{"formula": "Tl(0001) on MgCO3(10−14)", "xc": "r2SCAN+rVV10", "remark": "this method failed a lab check: a work of adhesion's change between two substrates", "work of separation [J/m²]": 0.30, "work of adhesion (at most twice the metal's surface energy) [J/m²]": 0.30, "contact angle [degrees]": 112}
{"formula": "VSe2Br2 (2L)", "xc": "r2SCAN+rVV10", "remark": "this method failed a lab check: work of separation", "work of separation [J/m²]": 0.232}